First-principles data

Within TM, CaZn5Te6 (P-31m, #162) (remark: doubtful: the cell and its end members may not have kept one structure) is found to have an energy of mixing from CaTe and ZnTe in the P63/mmc structure of 51.19 meV/atom.